calcium tin lead oxide Ca4SnPbO8 (P2/m) by PET-OMAD-S (machine-learned potential) → average volume per atom 13.3 Å^3/atom
ordered Mg0.5Cd0.5SnO3 (R3), ε_biax = +0.75% in the (11-20) plane by DFT-PBE → ε_zz (z normal to the (11-20) plane) -0.564 %
ordered Sc0.5In0.5N (Fd-3m) by DFT-PBEsol → average volume per atom 11.9 Å^3/atom
barium titanium tin oxide Ba2TiSnO6 (P4/mmm), ε_biax = -1% in the (110) plane by DFT (LDA) → average volume per atom 12.9 Å^3/atom
ZrO2 (Pnma) by DFT-PBE → calculated density 4.615 g/cm3, mean distance to the closest neighbouring atom 2.097 Å, a-axis length 10.22 Å, unit-cell parameter b 3.286 Å, cell length c 5.279 Å, mean bond length between the Zr site and its 6 nearest neighbours 2.119 Å [experiment: ZrO2 (phase not stated): density 5.82 g/cm³ (300 K)]
iron(III) fluoride (Pm-3m) by DFT-PBEsol → maximum local spin moment 3.901 μB [experiment: FeF3 (pyrochlore, Fd-3m): ordered moment 3.32 μB (for Fe, neutron diffraction)]
W6Ir5Pt (Pmm2) by DFT-PBEsol → density of states within about 0.4 eV of the Fermi energy 0.564 states/eV per atom
titanium tin oxide TiSnO4 (R-3m) by DFT (LDA) (remark: doubtful: it includes the strain energy of another functional's geometry) → ΔE_f -2.53 eV atom⁻¹